Simulation summary

tetragonal BaSr₂BN₃ in P4/mmm; HSE06; computed bandgap: 0.91 eV
orthorhombic VTaAsP in Imm2; HSE06; computed bandgap: 0.00 eV
rhombohedral Bi₂Ca₃Ba₃SbH₃ in R32, at 2 GPa; r²SCAN+D3(BJ); computed bandgap: 0.98 eV
rhombohedral SnPbAg₂Cl₆ in R3; HSE06; computed bandgap: 4.04 eV
orthorhombic scandium oxyorthosilicate in Cmc2₁; TM; computed bandgap: 4.23 eV
CuAu-ordered AlGaN₂, +1.12% shear strain between [100] and [001]; GLLB-SC; computed bandgap: 4.52 eV
orthorhombic PbLu in Cmcm, on the lattice of ScPb; HSE06; computed bandgap: 0.00 eV
cubic beryllium oxide in Pm3̄n; TASK; computed bandgap: 7.64 eV [lab value: BeO (P63mc): band gap = 10.6 eV]
rhombohedral FeInB₂O₆ in R3̄, +2% uniaxial strain along [11-20], other dimensions held; r²SCAN+rVV10 (remark: not the ground state); computed bandgap: 1.64 eV
monoclinic Zr₃SeS₂H₃Cl₃ in Cm; r2SCAN; computed bandgap: 2.33 eV
LiF in Fm-3m, +1.6% biaxial strain in the (110) plane; DD-r²SCANH; computed bandgap: 15.27 eV [lab value: unstrained LiF (rock salt, Fm-3m): band gap = 13.7 eV (mostly low-temperature values)]
Ba10CaLa in I4/mmm, +1% biaxial strain in the (100) plane; HSE06; computed bandgap: 0.00 eV
hexagonal Ag₂SbTe in P6̄m2; HSE06; computed bandgap: 0.00 eV
rhombohedral Bi2Se3 in R-3m; MVS; computed bandgap: 1.03 eV [lab value: band gap = 0.27 eV (tetradymite, 298 K)]
rhombohedral Sn₄SSeTe₂ in R3m, +1.2% biaxial strain in the (11-20) plane; revPBE0; computed bandgap: 1.01 eV
tetragonal TaNaKRbSe₄ in I4̄; AM05; computed bandgap: 2.16 eV